Computed values

transition-state theory on rev-vdW-DF2//r2SCAN+rVV10 predicts that the reaction MoCl5 → MoCl4* + Cl* at a full inhibitor layer of aniline (bound by aniline → C6H6N* + H*; 1.4 per nm²) on dried a-SiO$_{2}$ with strained, exposed Si sites and 1.4 free OH/nm² (1.45 nm² cell, gas at 10 Pa) (remark: not checked against measurements; one patch of a glass that a learned potential made; the slab has a lower form; with estimated vibrations) has a Arrhenius activation energy of the reaction from the adsorbed state (400 °C) of 1.46 eV, a log10 of the rate constant of the reaction from the adsorbed state in s⁻¹ (400 °C) of 2.3, a log10 of the reverse rate constant in s⁻¹ (400 °C) of 4.3 and a log10 of the forward rate per site in s⁻¹, ignoring the reverse reaction (400 °C) of -4.8.